Computed values

Within HSE06, ordered Mg0.5Zn0.5O (Pmmn) is found to have a computed bandgap of 4.3 eV. Measurements on Mg0.5Zn0.5O (alloy) find a band gap of 4.5 eV (film). Zr8O15H2 (Pmm2) was studied in DD-r2SCANH with spin-orbit coupling, where its computed bandgap equals 3.7 eV. Within HSE06, ordered Mg0.2Zn0.8Se (Pmn2_1) is found to have a computed bandgap of 2.4 eV. Within DD-r2SCANH with spin-orbit coupling, zirconium tin oxide (Zr2SnO6) (P4_2/mnm) is found to have a computed bandgap of 5.3 eV. Within PBEsol, PaSnGe (Cmcm) is found to have a computed bandgap of 0.0 eV. Within HSE06, silver cadmium vanadium oxide (AgCdVO4) (Pnma) is found to have a computed bandgap of 3.5 eV. strontium indium selenide (SrIn2Se4) (Pnma) was studied in HSE06, where its computed bandgap equals 1.3 eV. In2CdSe3S (R-3m) was studied in HSE06, where its computed bandgap equals 1.3 eV. IrIn15La15TlO48 (P1) was studied in r2SCANh, where its computed bandgap equals 1.6 eV. Within HSE06, lanthanum gadolinium aluminum oxide (LaGd5Al6O18) (P2_1/m) is found to have a computed bandgap of 6.5 eV. Within HSE06, Al5GaZn3Se10S2 (C2) is found to have a computed bandgap of 2.8 eV. calcium gadolinium gold oxide (Ca8Gd15AuO32) (C2/m) was studied in HSE06, where its computed bandgap equals 3.0 eV.